- bare α-quartz SiO2(0001), closed by siloxane bridges, etch step (*O)4Si + HF(g) → (*O)3SiF + *OH (HF breaking the Si-O back bond), simulation cell with a 1.44 nm² cross-section parallel to the surface: ωB97M-V//r2SCAN+rVV10 with a CCSD(T) cluster correction (remark: not checked against measurements) ΔE_ads before reaction (negative if bound) -0.22 eV, reaction energy referenced to the separated reactants 1.17 eV
- slab of Si(110) whose top-layer atoms are each capped with one H, etch step (*Si)(*SiH)2SiF + HCl(g) → (*SiH)2SiClF + *SiH (HCl breaking the Si-Si back bond), computational cell spanning 1.25 nm² in the surface plane: rev-vdW-DF2//r2SCAN+rVV10 (remark: not checked against measurements) ΔE_ads prior to reaction (< 0 when bound) -0.23 eV, ΔE_rxn from isolated reactants to product -0.59 eV
- Ge(111), with one H on each top Ge atom, etch step (*Ge)3GeF + HCl(g) → (*Ge)2GeClF + *GeH (HCl breaking the Ge-Ge back bond), 1.25 nm² cell: HSE06-D3(BJ)//r2SCAN+rVV10 with a ωB97M-V cluster correction (remark: not checked against measurements) ΔE_ads prior to reaction (< 0 when bound) -0.31 eV, ΔE_rxn from isolated reactants to product 0.17 eV
- Si0.5Ge0.5(100)-(2×1), with one Cl on each dimer atom, etch step (*Si)SiCl3 + HCl(g) → *SiH + SiCl4(g) (HCl breaking the last Si-Si back bond; once the site has reacted with 2 HCl), 1.22 nm² cell: HSE06-D3(BJ)//r2SCAN+rVV10 with a ωB97M-V cluster correction (remark: not checked against measurements; includes the strain of a crowded layer; one random arrangement of the alloy) ΔE_ads before reaction (negative if bound) -0.17 eV, energy change of reaction, separated reactants to products after desorption -1.42 eV, reaction energy from the separated reactants to the adsorbed products, before desorption -1.94 eV, desorption energy of the volatile product 0.52 eV